At the HSE06 with spin–orbit coupling level, hole-type charge carriers in ordered Ge₀.₅Si₀.₅O₂ (I4̄) (remark: The holes are so heavy that they may hop rather than move in bands, which the calculation assumes) shows a highest power factor over relaxation time (300 K) of 17 ×10¹⁰ W/(m K² s), a highest power factor over relaxation time (600 K) of 15 ×10¹⁰ W/(m K² s) and a highest power factor over relaxation time (900 K) of 14 ×10¹⁰ W/(m K² s). At the HSE06 with spin–orbit coupling level, electron transport in ZnOHF (Pnma) shows a Seebeck coefficient at 600 K (doping 1e+18 per cm³) of -470 μV/K, a Seebeck coefficient at 600 K (doping 1e+19 per cm³) of -275 μV/K and a Seebeck coefficient at 600 K (doping 1e+20 per cm³) of -107 μV/K.